Simulation summary

RhAgCu$_2$ (Fm-3m) | PET-MAD-S 1.6 (machine-learned potential) (remark: without LO-TO splitting) | top optical phonon: 209 cm⁻¹